LuAgS2 (I41md) by r2SCAN+rVV10 → density 6.97 g/cm³, cohesive energy 4.98 eV/atom
cubic HfRu₃B (Pm3̄m) by r2SCAN → density 11.95 g/cm³, energy above competing phases 19 meV/atom, cohesive energy 6.81 eV/atom, states at Fermi level 0.40 per eV per atom
TaNbS (P4/nmm) by r2SCAN+rVV10 → density 10.03 g/cm³, cohesive energy 6.85 eV/atom, states at Fermi level 0.59 per eV per atom
orthorhombic Ga₄P₃HS (Pmn2₁) by r2SCAN+D4 → density 3.68 g/cm³, energy above competing phases 39 meV/atom
cubic perovskite SrWO₃ by r2SCAN → density 8.36 g/cm³, energy above competing phases 167 meV/atom, cohesive energy 6.23 eV/atom, states at Fermi level 0.25 per eV per atom
monoclinic K₃ScCl₆ (P2₁/c) by r2SCAN+rVV10 → density 2.29 g/cm³, energy above competing phases -37 meV/atom, cohesive energy 3.92 eV/atom
KTiSbO5 (Cc) by r2SCAN → density 4.17 g/cm³, cohesive energy 5.00 eV/atom
tetragonal KCuI₂ (I4/mcm) by r2SCAN+rVV10 → density 4.80 g/cm³, energy above competing phases 58 meV/atom, cohesive energy 2.88 eV/atom
tetragonal Mg₇TaO₅N₃ (P4mm) by r2SCAN+rVV10 → density 5.09 g/cm³, energy above competing phases 32 meV/atom, cohesive energy 5.48 eV/atom
rhombohedral K₂MoGe₂ (R3̄) by r2SCAN → density 3.62 g/cm³, energy above competing phases 419 meV/atom, cohesive energy 2.83 eV/atom, states at Fermi level 0.38 per eV per atom
rhombohedral Zn(OH)F (zinc hydroxyfluoride) (R3m) by r2SCAN+rVV10 → density 4.22 g/cm³, energy above competing phases 28 meV/atom, cohesive energy 3.76 eV/atom
NaAs (P212121) by r2SCAN → density 3.37 g/cm³, energy above competing phases -23 meV/atom, cohesive energy 2.49 eV/atom